DFT-r2SCAN predicts that Ag2TeO4 (No. 55) has a principal component of the electric field gradient at the silver site of -4.40 ×10²¹ V/m², an asymmetry parameter of the electric field gradient at Ag of 0.05, a principal component of the electric field gradient at the tellurium site of -26.5 ×10²¹ V/m² and an asymmetry parameter of the electric field gradient at Te of 0.44. DFT-r2SCAN gives SrBiCuS3 (No. 62) an effective mass of electrons of 0.88 m₀. DFT-HSE06 gives Rb2MnBr3Cl (No. 40) a calculated lowest direct bandgap of 4.87 eV. DFT-r2SCAN predicts that Heusler Fe2TiSn (No. 225) has a 450 nm reflectance of 50 %, a 550 nm reflectance of 44 %, a 633 nm reflectance of 47 % and a 650 nm reflectance of 48 %.